{"formula": "β-phase Si3N4(0001) (areal densities: OH 6.0 nm⁻², NH 6.0 nm⁻²)", "case": "ordered monolayer of the silanetriol C12H28O3Si (O-H* + R-Si(OH)3 → O-Si(OH)2R* + H2O, R = dodecyl), 2-molecule cell, 4 molecules/nm²", "xc": "r2SCAN+rVV10 on rev-vdW-DF2 geometries", "remark": "not checked against measurements; the silanes aren't cross-linked", "reaction energy per molecule relative to the uncoated surface and gas-phase molecules (negative = favorable) [eV]": -1.24}
{"formula": "the gas-phase dissociative ionization e⁻ + TaO2F → TaOF + O⁺ + 2 e⁻", "xc": "ωB97M-V//ωB97X-D3(BJ)", "remark": "not checked against measurements; spin-contaminated", "0 K thermochemical threshold energy [eV]": 20.45}
{"formula": "isolated neutral He–Mn atom pair", "case": "lowest electronic state found, relative to the separated-atom limit", "xc": "scalar-relativistic r2SCAN", "remark": "not checked against measurements", "interatomic potential at 0.05 Å [eV]": 10024.6, "interatomic potential at 0.07 Å [eV]": 6345.2, "interatomic potential at 0.1 Å [eV]": 3755.2, "interatomic potential at 0.125 Å [eV]": 2649.3, "interatomic potential at 0.15 Å [eV]": 1965.8, "interatomic potential at 0.2 Å [eV]": 1179.3}
{"formula": "non-crystalline Ga2O3", "case": "O atom (bonded to 3 Ga; 2.56 Å from the defect) at an O vacancy holding one H (charge +1; as H on metal; the missing O was bonded to 3 Ga; nearest metals Ga at 1.7 Å, Ga at 1.9 Å, Ga at 2.1 Å, Ga at 3.3 Å and Ga at 3.4 Å)", "xc": "r2SCAN", "remark": "not checked against measurements; a learned potential made the glass; without the cell's charged background, about 0.2 eV higher per unit of positive charge; with the core hole its sign may differ", "initial-state ΔBE(O 1s) vs. the O mean in the defect-free film [eV]": -0.01, "initial-state ΔBE(O 1s) vs. the same atom without the defect [eV]": -0.15}